Computed values

elementary step HCOOH* → COOH* + H* over Mo(110) in the presence of 1.7 adsorbed PhEt molecules per nm², 1.75 nm² cell, PhEt: ethylbenzene; RPBE//rev-vdW-DF2 (remark: the barrier may be too high, as the path starts above the reactants' lowest state; the search may have missed a lower arrangement of the layer; any barrier to entering the layer is left out); apparent activation barrier, referenced to the gas-phase reactant -0.24 eV
elementary step cyclo[CH2CH2CH2CH2CH2CH2CH2CH2]* → cyclo[CH2CH2CH2CH2CH2CH2CH2CH]* + H* on the Rh(111) surface; RPBE//rev-vdW-DF2; apparent activation barrier, referenced to the gas-phase reactant 1.42 eV
reaction Ru(cymene)(chd)* → Ru(cyclo[C(C(CH3)2)CHCHC(CH3)CHCH])(chd)* + H* on Ru(0001) precovered with 0.6 cymene per nm², 1.59 nm² cell, chd: 1,3-cyclohexadiene, cymene: p-cymene; optB88-vdW//rev-vdW-DF2 (remark: the same calculation in rev-vdW-DF2 missed its lab check on clean surfaces' barriers; any barrier to entering the layer is left out); apparent activation barrier, referenced to the gas-phase reactant -1.18 eV